First-principles data

formula, case, functional, remark, result
α-cristobalite SiO₂(101) with 4.9 Q³ silanols/nm², "N atom (in a molecule with no bond to the surface; bonded to H and 2 C; donating an H bond to O) of intact adsorbed imidazole, θ = 0.61 nm⁻²", PBEsol ΔSCF on r2SCAN+rVV10 geometries, "its lab check passed, but had no case like this", "N 1s BE (vs. E_vac of the adsorbate-free surface, one-point calibration to experiment) 406.26 eV"
β-Si3N4(0001) with 6.0 NH2 and 6.0 NH per nm², "surface N atom (bonded to 2 Si, and to Hf of the adsorbate; 1.5 Å below the adsorbate-free surface's top heavy atom) beside the adsorbed product of the step N-H* + N-Hf(NH2)3* → (N)2Hf(NH2)2* + NH3 (earlier: HfCl4 binds at N-H and loses Cl as HCl, then NH3 replaces the grafted group's Cl with NH2, releasing HCl (three times)), coverage 0.67 per nm²", HSE06 ΔSCF on r2SCAN+rVV10 geometries, "its lab check passed, but had no case like this; the product may have lower forms", "N 1s BE (vs. E_vac of the adsorbate-free surface, one-point calibration to experiment) 399.63 eV; N 1s chemical shift referenced to the substrate's own N 1s line -0.81 eV"